Calculated properties

SrV2SiO8 [P-3] by DFT (r2SCAN) => V/N 13 Å^3/atom
UNa₃F₈ [I4/mmm] by r2SCAN+U => V/N 13 Å^3/atom
Mo₂InCaO₈ [I4̄] by r2SCAN+U => V/N 12 Å^3/atom
AlInCu₂Te₄ [I4̄2m] by r2SCAN+rVV10 => V/N 28 Å^3/atom